When ordered Rb0.5Li3.5CoO3 [No. 12] is calculated with PBE+U, the lattice parameter along the a axis is 10.17 angstrom, the cell length b is 3.667 angstrom, the unit-cell parameter c is 10.03 angstrom and the angle between the a and c axes of the conventional cell is 93.20 deg.

When SnMoTe4 [No. 164] is calculated with r2SCAN+rVV10, the density of states within about 0.2 eV of the Fermi energy is 0.741 states/eV per atom.

We ran WC on ordered Mg0.5Cd0.5Te [No. 122] and found that its total energy with respect to the R3m structure is 0.26 meV atom⁻¹.

We ran DFT-r2SCAN on Zr3N2O3 [No. 36] (-2.25% equibiaxial strain in (001)) and found that its theoretical Eg is 3.3 eV.

We ran PET-MAD-S 1.6 (machine-learned potential) on Ta2NbCrN4 [No. 156] (+2.4% equibiaxial strain in (0001)) and found that its E(ε) − E(0) is 11.32 meV atom⁻¹ and its mean in-plane normal stress in the tension-positive convention is 5.173 GPa.

We ran DFT-r2SCAN on Mg2GeCrO5 [No. 129] and found that its total magnetic moment per atom is 0.4 μ_B/atom.

We ran DFT-PBE on CdHgZnS3 [No. 44] and found that its cell volume per atom is 24 A^3/atom.

We ran mBJ on Pb3As2O8 [C2] (remark: doubtful) and found that its harmonic average of the effective mass of holes over crystal directions is 2.598 m0.